## Li2TlCl3, (010) film, about 8 Å thick (on the ordered crystal's own axes), with In for the outermost Tl
PBEsol results
conduction band minimum below the vacuum level: 3.07 eV

## monoclinic Sr2CuP2O8 in No. 12, (001) face, 18.8 Å film
HSE06 results
remark: not the ground state
conduction band minimum below the vacuum level: 3.49 eV

## monoclinic CsAsH in No. 12, (010) face, 5.6 Å film
HSEsol results
conduction band minimum below the vacuum level: 0.68 eV

## RbSrSb in P4/nmm, (100) surface, 8.4 Å film
LDA results
conduction band minimum below the vacuum level: 2.95 eV

## cadmium iodide, sheet
HSE06 results
conduction band minimum below the vacuum level: 3.56 eV

## trigonal YbZn2As2 in No. 164, (11-20) face, 8.3 Å film
HISS results
conduction band minimum below the vacuum level: 2.90 eV

## tetragonal RbSrCl2Br in No. 127, (100) face, 3.8 Å film
PBEsol results
conduction band minimum below the vacuum level: 2.16 eV

## In2Ga4Te3Se3 in Cm, sheet, 1 layer
r²SCAN+D3(BJ) results
remark: doubtful
conduction band minimum below the vacuum level: 3.85 eV

## Mg4SeTe3 in R3m, (11-20) surface, 11.2 Å film
HSE06 results
conduction band minimum below the vacuum level: 3.09 eV

## cubic NaBaHgBi in No. 216, (110) face, 8.5 Å film
PBEsol results
conduction band minimum below the vacuum level: 3.05 eV

## trigonal CaSnTeO6 in No. 149, (11-20) face, 10.6 Å film
HISS results
conduction band minimum below the vacuum level: 4.58 eV

## monoclinic Mg2CdTe3 in No. 9, (010) face, 6.8 Å film
HISS results
conduction band minimum below the vacuum level: 3.27 eV

## PbSnS2 in Pmmn, (010) surface, 11.7 Å film
HSE06 results
conduction band minimum below the vacuum level: 3.01 eV

## Tl2Cu2ZrS4 in C2/m, (010) surface, 5.6 Å film
HSE06 results
conduction band minimum below the vacuum level: 3.08 eV

## rhombohedral In3Ga2As2Sb3 in No. 160, (11-20) face, 8.8 Å film
HISS results
conduction band minimum below the vacuum level: 3.74 eV

## monoclinic Al2Te5 in No. 12, sheet, 2 layers
vdW-DF3-opt1 results
conduction band minimum below the vacuum level: 3.88 eV

## orthorhombic MgZnS2 in No. 62, (010) face, 7.3 Å film
r²SCAN results
remark: doubtful: the cells may differ in a second way, such as a distortion that only some of them made, so their differences needn't come from the stated change
conduction band minimum below the vacuum level: 3.02 eV

## rhombohedral Ga3AlAs3Sb in No. 160, (11-20) face, 10.2 Å film
PBEsol+D3(BJ) results
conduction band minimum below the vacuum level: 4.15 eV

## tetragonal Ra2GeO4 in No. 139, (100) face, 10.1 Å film
PBEsol results
conduction band minimum below the vacuum level: 2.29 eV

## monoclinic Cd4HgSeTe4 in No. 8, (010) face, 6.8 Å film
r²SCAN results
conduction band minimum below the vacuum level: 3.78 eV

## rhombohedral LaHCl2 in No. 160, sheet, 3 layers
rVV10 results
remark: doubtful
conduction band minimum below the vacuum level: 3.72 eV

## monoclinic Na2Cu2ZrS4 in No. 12, (010) face, 7.4 Å film
HSE12s results
conduction band minimum below the vacuum level: 3.17 eV

## rhombohedral SrGe2P2 in No. 166, sheet, 1 layer
r²SCAN+rVV10 results
conduction band minimum below the vacuum level: 3.96 eV

## tetragonal thorium nitride chloride in No. 129, (100) face, 12.1 Å film
PBEsol results
conduction band minimum below the vacuum level: 2.12 eV